A Zn atom (neighbours O at 1.92, 1.94, 2.00 and 2.07 Å; nearest metal Zn at 2.95 Å) in amorphous InZnO_x (In/Zn = 2/1) (undefected host, quenched structure no. 3) was studied in r2SCAN ΔSCF (remark: not checked against measurements; a learned potential made the glass), where its E_B(Zn 2p) − ⟨E_B(Zn 2p, defect-free film)⟩ equals 0.14 eV.
Within optB88-vdW//rev-vdW-DF2, bond scission in CH3N(CH3)CHCH2* to give N(CH3)2* and CH2CH* on NiSi(010) with a mixed Ni–Si termination (axis convention b < a < c) (remark: the same calculation in rev-vdW-DF2 missed its lab check) is found to have an E_a from the adsorbed reactant of 0.87 eV and an apparent activation barrier, referenced to the gas-phase reactant of -1.16 eV.
Within r2SCAN, a Bi dopant on a Si site (BiSi) in orthorhombic disilicon dinitride oxide (Si2N2O) [Cmc2_1] (lowest formation energy configuration for each q) (remark: not checked against measurements) is found to have a charge-state transition level (+1/0) referenced to the VBM of 1.15 eV, a pressure coefficient of the (+1/0) transition level relative to the valence band maximum of 32 meV/GPa and a d(E_C − E_T)/dp, +1/0 level of 34 meV/GPa.
the reaction Al(EtCp)Cl2* → Al(EtCp)Cl* + Cl* on Al/Ru-terminated RuAl(110) was studied in harmonic transition-state theory on RPBE//rev-vdW-DF2 (remark: an adsorbate's ring lies on the surface, and has nearly left its metal), where its log10 of the forward rate coefficient in s⁻¹ at 200 °C equals 7.9, its log10 of the forward rate coefficient in s⁻¹ at 300 °C equals 8.7, its log10 of the forward rate coefficient in s⁻¹ at 400 °C equals 9.3 and its log10 of the reverse rate constant in s⁻¹ at 300 °C, per site at unit coverages equals 9.1.
the NiCl2/Al(CH3CH(CH2)CH3)3 thermal ALD process for Ni2Al3 on the Al-terminated Ni2Al3(10-11) surface (doses: 10 Pa for 2 s then 100 Pa for 10 s, with 5 s purges) was studied in a mean-field microkinetic model on rev-vdW-DF2 (worse than guessing on published processes) (remark: this model missed its lab check; growth may be false or begin too cold, as the functionals may put it too far downhill; growth from the precursor alone may be false; by-products leave only because the model's crowding weakens their binding; the cycles deposit an excess of the co-reactant's metal, off the film's composition, with solid Al4C3 favoured; the amount may depend on the film's assumed reach; the co-reactant alone keeps depositing its own metal; not yet steady; growth may be false, as a reactant would probably just condense), where its net Al deposition per ALD cycle at 200 °C equals 28000 atoms/nm² and its net Ni deposition per ALD cycle at 200 °C equals 19 atoms/nm².
Within r2SCAN-D4//ωB97X-D3(BJ), the gas-phase abstraction Ti(CH3)2Cp2 + O → Ti(CH2)(CH3)Cp2 + OH (remark: the same calculation in ωB97M-V missed its lab check on activation energies) is found to have an activation enthalpy at 298 K relative to the separated reactants on the triplet surface of -47.7 kJ mol⁻¹.
Within DD-PBE0 on HSE06 geometries, the Mn-Li pair (MnGa–LiGa) in alpha-gallium(III) nitride (charge +1, spin 1/2, about Cs symmetry, nucleus: Ga with 4 N at 1.93 to 2.02 Å, 3.2 Å from the atom with the most spin, mean of 2 alike) (remark: the ground state is unsure; may not be the lowest state of this charge; may be spin-contaminated) is found to have a ⁶⁹Ga quadrupole coupling constant of 21.5 MHz and a net unpaired spin inside the atomic Voronoi polyhedron of 0.008 electrons.
Within DD-PBE0 on HSE06 geometries, the F-F pair (FO–FO) in rutile titania (charge 0, spin 1, about C2 symmetry, nucleus: Ti with 6 O at 2.00 to 2.03 Å, with the most spin, mean of 2 alike) (remark: hardly checked against measurements for such a metal; the orbital term is left out, and may be large) is found to have a ⁴⁷Ti anisotropic hyperfine coupling b (A∥ = a + 2b) of 5.18 MHz.
a near-interfacial germanium vacancy in a SiO2/Si0.5Ge0.5 heterostructure ((001) orientation, Si0.5Ge0.5 strained to match Si) (in the Si0.5Ge0.5, 9.1 Å away from interface 2, site bonded to 2 germanium and 2 silicon atoms) was studied in HSE06 (remark: one site in one model; this method missed its lab check), where its isotropic Si-29 hyperfine coupling constant of the atom with the largest spin density, charge state -3 equals -370.0 MHz.
Within r2SCAN with a full core hole, an O atom (neighbours In at 2.11 Å (which has 6 O), In at 2.13 Å (5 O), In at 2.23 Å (5 O), In at 2.25 Å (6 O)) in amorphous InGaO_x (In/Ga = 2/1) (quenched, defect-free, sample ID 5, 1 eV broadening applied, energy calibrant: measured ZnO peak) (remark: not checked against measurements; a learned potential made the glass) is found to have an O K-edge absorption cross section at the 1st of 2 peaks of 1.13 Mb and an O K-edge XAS peak cross-section (peak 2 of 2) of 0.74 Mb.
Within HSE06, Mg on C's site next to a vacancy of C in C [Fd-3m] (charge -2, spin 1, about D3d symmetry, nucleus: C with 4 C at 1.50 to 1.55 Å, 1.5 Å from the atom with the most spin, mean of 12 alike) is found to have an isotropic ¹³C hyperfine coupling constant of -3.67 MHz, a dipolar part of the ¹³C hyperfine interaction, (A∥ − A_iso)/2 of 0.67 MHz, a net unpaired spin inside the atomic Voronoi polyhedron of 0.004 electrons, a local s-channel spin population (PAW-sphere projection) of -0.001 electrons and a p contribution to the site's PAW-sphere spin magnetisation of 0.001 electrons.
Within optB88-vdW//rev-vdW-DF2, the reaction Hf(CH3O)(MeCp)2(NH)* + H* → Hf(MeCp)2(NH)* + CH3OH* on Hf/N-terminated HfN(100) (remark: the same calculation in rev-vdW-DF2 missed its lab check; a much lower path may exist; only an estimate, as no saddle converged) is found to have an activation energy relative to the separately adsorbed reactants of 3.14 eV.
a free-standing HfO2 slab (parent phase: antipolar orthorhombic Pbca, orientation: (211), cation layers: 2) (indices in the a, b, c = 10.0, 5.2, 5.0 Å setting, adsorbate-free) was studied in LDA on r2SCAN+rVV10 geometries (remark: not checked against measurements; it may have no barrier to the lower form; only metastable), where its γ_surf (mean of both faces) equals 1.54 J/m², its energy with respect to the bulk monoclinic (P21/c) phase equals 1106.3 meV per cation and its unsigned vacuum potential jump ΔV_vac between opposite faces equals 0.00 eV.
Al-vacancy-assisted migration of Al-site Sc in theta-aluminium oxide (path: the lowest for long-range travel along one line, charge -3) was studied in r2SCAN (remark: not checked against measurements), where its E_mig equals 2.54 eV.
a heterostructure of monolayer HfSe2 on polar monolayer CuInP2Se6 (commensurate √3×√3/1×1 stack, 30° relative rotation, matching strain applied to the polar layer, its dipole moment directed towards HfSe2, which faces its copper side) was studied in optB86b-vdW (remark: not checked against measurements; sensitive to the choice of valence shells), where its E_b equals 22.27 meV/Å² and its vertical distance between the nearest atomic planes of adjacent layers equals 3.120 Å.
Within r2SCAN, Hf0.5Zr0.5O2:Sr (Pca2₁, 3.12% cation-site substitution, 1.56% of O sites vacant for charge balance) ((001) film with ε_xx = ε_yy = +1% in the film plane, one Zr16Hf15SrO63 SQS supercell, all polar units switched together via the tetragonal phase) (remark: not checked against measurements) is found to have a ferroelectric switching barrier of 54.0 meV per formula unit, an energy of the switched state relative to the initial state, with the dopant sites unchanged of 24.3 meV per formula unit and a ½ΔP on switching, c-axis component of 43.2 μC/cm2.
Ru growth on Ru(10-15) by thermal ALD with sequential pulses of Ru(η6-ethylbenzene)(η4-1,3-cyclohexadiene) and O2 (doses: 10 Pa for 2 s then 100 Pa for 10 s, with 5 s purges, PhEt: ethylbenzene, chd: 1,3-cyclohexadiene) was studied in a mean-field microkinetic model on optB88-vdW//rev-vdW-DF2 (worse than guessing on published processes) (remark: this model missed its lab check; every site acts as a step edge in the model; the precursor already loosens a ligand as it lands; the model has no sink for the precursor's carbon, so any that stays limits growth; saturation is unsure, as dense layers rebuild the surface; unlimited, CVD-like growth from an endless supply of gas, with solid C favoured), where its net Ru deposition per ALD cycle at 300 °C equals 1900 atoms/nm² and its net Ru deposition per ALD cycle at 400 °C equals 5800 atoms/nm².
a w-ZnO(0001) parallel-plate capacitor (RuAl(110) plates, shorted, V = 0) (idealized single-domain stack with sharp interfaces, film of 8 cation planes, its in-plane lattice imposed on RuAl (CsCl prototype)) was studied in PBEsol on r2SCAN+rVV10 geometries (remark: not checked against measurements; the electrode is strained by up to 6.2%; an electrode reconstructed; carriers spilled into the film in r2SCAN+rVV10, so barriers and fields reflect a pinned band edge, not the interface), where its electric field across the film thickness (negative when opposing the polarisation) equals 5.5 MV/cm.
Within HSE06, a Mo dopant on a Ge site (MoGe) in rutile germanium oxide [P4_2/mnm] (remark: less sure for a partly filled d or f shell; a charge may not be stable; the host's gap may be too narrow) is found to have a charge-state transition level (0/−1) under the CBM of 0.07 eV.
Within HSE06 on r2SCAN geometries, an O atom (bonded to 3 In and 1 Zn at 1.90 to 2.52 Å) in amorphous mixed oxide of indium, gallium and zinc in the atomic proportions 1:1:2 (undefected host, quenched structure no. 8) (remark: such values missed their lab check; a learned potential made the glass) is found to have a NQCC C_Q for ¹⁷O of -2.27 MHz.
Within r2SCAN, F on O's site next to N on O's site in cubic Sc2O3 [Ia-3] (in its lowest form at each charge) (remark: one charge would lose its carrier to a band; not checked against measurements) is found to have a charge-state transition level (0/−1) referenced to the VBM of 4.70 eV, a pressure coefficient of the (0/-1) transition level relative to the valence band maximum of 20 meV/GPa and a d(E_C − E_T)/dp, 0/-1 level of -12 meV/GPa.
An In atom (bonded to 6 O; 2.85 Å from the defect) at interstitial H (charge -1; as a hydroxyl; nearest metals In at 2.5 Å, In at 2.7 Å, In at 2.8 Å, In at 2.9 Å and In at 2.9 Å) in am-In2O3 was studied in LAK on r2SCAN geometries (remark: such values missed their lab check, which had only other elements; a learned potential made the glass; it may ionize in a larger cell; metals trap two of the electrons, and in HSE06 such forms are almost never as stable as charge +1; includes a lasting rearrangement of the glass; the sign means little, as η is near 1), where its ¹¹⁵In NMR quadrupolar coupling parameter C_Q equals 88 MHz.
Within PBEsol, the band of the antisymmetric Si-N stretch of NH bonded to two Si (mixed with the Si-O stretch of OH bonded to Si; one mode per cell) at the reacting site before the step O-H* + HfCl4 → O-HfCl3* + HCl on β-phase Si3N4 (0001) surface with areal densities of 6.0 OH/nm² and 6.0 NH/nm² (computational cell 1.5 nm² in area) (remark: not checked against measurements) is found to have an IR intensity per cell from the dynamic dipole normal to the surface of 18 km/mol.
Within TASK on r2SCAN+rVV10 geometries, P-3m1 HfS2 doped with 1.7×10^21 cm^-3 Ta on Hf sites (11.1% substitution) (bulk layered host at its undoped r2SCAN+rVV10 lattice constants, regularly spaced neutral dopants, without spin-orbit effects) (remark: not checked against measurements; its carriers are neither clearly free nor bound) is found to have a calculated mean energy of the in-gap dopant band (majority spin, VBM = 0) of 1.76 eV, a calculated energy of the in-gap impurity band bottom in the majority-spin channel with respect to the valence band edge of 1.45 eV, a calculated energy above E_v of the top of the majority-spin impurity band in the band gap of 2.05 eV, an electron occupancy of the in-gap impurity band in the majority-spin channel of 33 %, a proportion of the impurity-induced majority-spin gap states residing on tantalum of 54 % and a contribution of the atoms neighboring Ta to the majority-spin in-gap impurity band of 16 %.
A free-standing 1.78 nm thick (10-10) film of Ti [P63/mmc] (14 atomic layers, both faces Ti-terminated and cut 0.85 Å above the next layer, 300 K, current along [0001]) was studied in PBEsol on rescaled r2SCAN geometries (remark: not checked against measurements; functionals differ widely on its moments), where its ballistic electrical conductance per unit transverse length equals 12.2 G₀/nm, its Sharvin conductance per unit area equals 0.536 ×10¹⁵ S/m², its (G_bal/A)/(G_bal/A)_bulk equals 0.725, its electrical conductivity normalized to the bulk value for the same constant relaxation time equals 0.460 and its majority-spin fraction of the ballistic conductance equals 53 %.
gaseous CoMe(CO)2 (name: dicarbonyl(methyl)cobalt) was studied in G0W0@ωB97X-D3(BJ)//ωB97X-D3(BJ) (remark: not checked against measurements), where its electron binding energy of occupied level 19, numbered downward from the highest with degenerate levels taken together equals 20.7 eV and its electron binding energy of occupied level 20, numbered downward from the highest with degenerate levels taken together equals 35.7 eV.
Within r2SCAN on HSE06 geometries, the Mg-Mg pair (MgAl–MgAl) in wurtzite aluminum nitride [P6_3mc] (charge 0, spin 1, about Cs symmetry, nucleus: Al with 4 N at 1.86 to 1.90 Å, 1.87 Å from the atom with the most spin, mean of 2 alike) is found to have a ²⁷Al quadrupolar coupling constant of 4.28 MHz and a net unpaired spin inside the atomic Voronoi polyhedron of -0.005 electrons.
a Si dangling bond (backed by two Si and one O) with added NH2 near the interface of La-doped HfO2/SiO2 on Si(001) (0.4 Å into the Si from interface 4, the lower (001) face of Si against SiO2) was studied in HSE06 (remark: one site in one model; shallow levels aren't counted; a lower structure may be missing; its depth differs with its charge), where its stable defect charge state q from VBM to CBM of Si equals 0.00 e.
An O atom (bonded to 3 In; 3.66 Å from the defect) at an O vacancy holding one H (charge +1; as H on metal; the missing O was bonded to 3 In and 1 Zn; nearest metals In at 2.1 Å, In at 2.2 Å, Zn at 2.2 Å, In at 2.4 Å and Ga at 2.9 Å) in amorphous mixed oxide of indium, gallium and zinc in the atomic proportions 3:1:1 was studied in r2SCAN (remark: not checked against measurements; a learned potential made the glass; without the cell's charged background, about 0.2 eV higher per unit of positive charge; with the core hole its sign may differ), where its initial-state O 1s core-level binding energy shift relative to the O average in the defect-free film equals -0.07 eV and its ΔE_B(O 1s, initial state) with respect to the same site in the defect-free cell equals 0.15 eV.
Within r2SCAN+rVV10 on rev-vdW-DF2 geometries, an ordered monolayer of the alcohol C10H5F17O (R-OH → RO* + H*, R = 1H,1H,2H,2H-perfluorodecyl, H* on a surface anion) on hexagonal La2O3, clean (0001) surface (2.99 molecules per square nanometre, with 2 in the computational cell) (remark: this kind of calculation missed its lab check; such changes were mostly too negative; includes a rearrangement of the surface) is found to have a work function shift relative to the uncoated surface, from the vacuum potential step in the absence of band bending of -0.40 eV.
An O atom (bonded to 4 In; 3.15 Å from the defect) at interstitial H (charge -1; as H on metal; nearest metals Ga at 1.5 Å, In at 2.3 Å, Ga at 3.4 Å, Ga at 3.7 Å and Zn at 3.8 Å) in amorphous mixed oxide of indium, gallium and zinc in the atomic proportions 3:2:1 was studied in LAK on r2SCAN geometries (remark: such values missed their lab check; a learned potential made the glass; usually not the lowest form at this charge; includes a lasting rearrangement of the glass), where its NQCC C_Q for ¹⁷O equals -2.49 MHz.
Within HISS, the oxygen-vacancy–hydrogen complex near the interface of Al2O3-capped GaN(0001) (1.1 Å inside the a-Al2O3 layer, measured from interface 2 with the N-face (000-1) of GaN) (remark: one site in one model; the defect moves or rebonds away from this site; a lower structure may be missing; the passivant doesn't stay bonded at the defect; its depth differs with its charge; not checked against measurements) is found to have a passivation energy ΔE_pass w.r.t. molecular H2 at E_F − E_VBM = E_g/2 in GaN (< 0 if exothermic) of 0.64 eV.